Simulation summary

hydroxylated (-111) face of monoclinic-phase ZrO2 bearing 4.5 bridging OH groups per square nanometer, B atom (bonded to 3 F, and to O of the surface) of intact adsorbed BF3, adsorbate coverage of 0.75 per nm²
functional: r2SCAN+rVV10
remark: a bond of the surface opens
shortest bond length B-F: 1.37 Å
longest bond length B-F: 1.45 Å
bond length B-O (to the surface): 1.43 Å
height above the adsorbate-free surface's top heavy atom: 0.5 Å